Simulation summary

CsCl-type LiHg by PBE+D3(BJ) → D(E) averaged from about 0.2 eV below to about 0.2 eV above E$_{F}$ 0.290 states/eV per atom, mean Fermi speed 12.01 10⁵ m/s
Cr2VTe4 (space group C2/m), -3% biaxial strain in the (001) plane by LDA → D(E) averaged from about 0.2 eV below to about 0.2 eV above E$_{F}$ 0.611 states/eV per atom, degree of spin polarisation around E$_{F}$ 35.64 %, largest atomic spin magnetic moment 2.795 μ_B
TiWRuCu (space group No. 99) by LAK → D(E) averaged from about 0.2 eV below to about 0.2 eV above E$_{F}$ 0.558 states/eV per atom, mean Fermi speed 3.679 10⁵ m/s
V2MnCo (space group P4/mmm) by LDA → D(E) averaged from about 0.2 eV below to about 0.2 eV above E$_{F}$ 1.230 states/eV per atom, mean Fermi speed 2.223 10⁵ m/s, degree of spin polarisation around E$_{F}$ 11.72 %, largest atomic spin magnetic moment 0.703 μ_B
TaMo (space group No. 65) by PBEsol → D(E) averaged from about 0.2 eV below to about 0.2 eV above E$_{F}$ 0.678 states/eV per atom, mean Fermi speed 6.867 10⁵ m/s
TiHf$_{2}$Si$_{6}$ (space group No. 21), lattice fixed to that of TiTa$_{2}$Si$_{6}$ by PW91 → D(E) averaged from about 0.2 eV below to about 0.2 eV above E$_{F}$ 0.374 states/eV per atom
WMo (space group R-3m), at 9 GPa by WC (remark: doubtful: the k-mesh, or the interpolation on it, may be too coarse) → D(E) averaged from about 0.2 eV below to about 0.2 eV above E$_{F}$ 0.770 states/eV per atom, mean Fermi speed 6.900 10⁵ m/s
Zr5Nb (space group Pmmm) by optB88-vdW → D(E) averaged from about 0.2 eV below to about 0.2 eV above E$_{F}$ 1.472 states/eV per atom
copper gallium selenide (CuGaSe$_{2}$) (space group No. 123), ε_[001] = -3%, uniaxial by PBEsol → D(E) averaged from about 0.2 eV below to about 0.2 eV above E$_{F}$ 0.390 states/eV per atom, mean Fermi speed 7.556 10⁵ m/s, ΔE vs. the undeformed cell 11.09 meV/atom
MoCoGe (space group No. 189) by PBEsol → D(E) averaged from about 0.2 eV below to about 0.2 eV above E$_{F}$ 1.073 states/eV per atom, degree of spin polarisation around E$_{F}$ -17.46 %, largest atomic spin magnetic moment 0.714 μ_B
Co$_{4}$NiAl$_{5}$ (space group No. 83), under biaxial strain of -1.2% in the (001) plane by PBE → D(E) averaged from about 0.2 eV below to about 0.2 eV above E$_{F}$ 0.533 states/eV per atom, degree of spin polarisation around E$_{F}$ 33.10 %, largest atomic spin magnetic moment 0.289 μ_B, ΔE vs. the undeformed cell 1.679 meV/atom, average in-plane stress (tensile positive) -2.000 GPa
PbSiGe2 (space group R3m) by PBEsol → D(E) averaged from about 0.2 eV below to about 0.2 eV above E$_{F}$ 0.147 states/eV per atom, mean Fermi speed 5.882 10⁵ m/s
ReSSe (space group P63mc) by LDA → D(E) averaged from about 0.2 eV below to about 0.2 eV above E$_{F}$ 0.713 states/eV per atom
ordered NbS$_{0.5}$SeTe$_{0.5}$ (space group No. 156), under biaxial strain of +1% in the (0001) plane by PBE+D3(BJ) → D(E) averaged from about 0.2 eV below to about 0.2 eV above E$_{F}$ 0.964 states/eV per atom, ΔE vs. the undeformed cell 2.059 meV/atom, average in-plane stress (tensile positive) 1.712 GPa
MoTiIn₂O₆ (space group P4/mmm), on the lattice of Li2TiMoO6 by AM05 (remark: doubtful) → D(E) averaged from about 0.2 eV below to about 0.2 eV above E$_{F}$ 0.435 states/eV per atom
gold dioxide (AuO$_{2}$) (space group No. 136) by LDA → D(E) averaged from about 0.2 eV below to about 0.2 eV above E$_{F}$ 0.300 states/eV per atom, relative energy E$_{rel}$ (reference: Cmcm structure) -157.1 meV/atom
LiIrAl$_{2}$ (space group No. 225), lattice fixed to that of LiIrGa$_{2}$ by PBE → D(E) averaged from about 0.2 eV below to about 0.2 eV above E$_{F}$ 0.393 states/eV per atom, mean Fermi speed 7.744 10⁵ m/s
Pd$_{4}$AuAgSn$_{4}$ (space group No. 6), under +3% shear between [100] and [010] by LAK → D(E) averaged from about 0.2 eV below to about 0.2 eV above E$_{F}$ 0.302 states/eV per atom
FeB-type YNi by LDA → D(E) averaged from about 0.2 eV below to about 0.2 eV above E$_{F}$ 0.744 states/eV per atom
Cd$_{3}$PAs (space group No. 67) by AM05 → D(E) averaged from about 0.2 eV below to about 0.2 eV above E$_{F}$ 0.217 states/eV per atom
NbMo (space group No. 221) by PBE → D(E) averaged from about 0.2 eV below to about 0.2 eV above E$_{F}$ 0.593 states/eV per atom, mean Fermi speed 8.316 10⁵ m/s, polycrystalline shear modulus in the Voigt-Reuss-Hill approximation 79.92 GPa, Young's modulus (Voigt–Reuss–Hill average) 213.7 GPa, Poisson's ratio (Hill) 0.337, longitudinal sound velocity v$_{l}$ (polycrystalline) 5.909 km s⁻¹
NbMoS$_{4}$, two-dimensional (2D) nanosheet, uniaxial strain ε$_{yy}$ = +2%, y in-plane and ⊥ shortest lattice vector by PBEsol → D(E) averaged from about 0.2 eV below to about 0.2 eV above E$_{F}$ 0.474 states/eV per atom, ΔE vs. the undeformed cell 3.944 meV/atom, σ$_{2D}$ (uniaxial, tensile positive) 2.217 N/m
CoAu$_{2}$CuSn$_{4}$ (space group No. 10), ε_[001] = -0.75%, uniaxial by r2SCAN → D(E) averaged from about 0.2 eV below to about 0.2 eV above E$_{F}$ 0.469 states/eV per atom, ΔE vs. the undeformed cell 0.357 meV/atom, longitudinal stress in uniaxial tension (+) or compression (−) -0.780 GPa
CoAgAl$_{2}$ (space group No. 123), ε_[001] = -1%, uniaxial by r2SCAN → D(E) averaged from about 0.2 eV below to about 0.2 eV above E$_{F}$ 0.232 states/eV per atom, mean Fermi speed 8.588 10⁵ m/s, degree of spin polarisation around E$_{F}$ 14.93 %, largest atomic spin magnetic moment 0.799 μ_B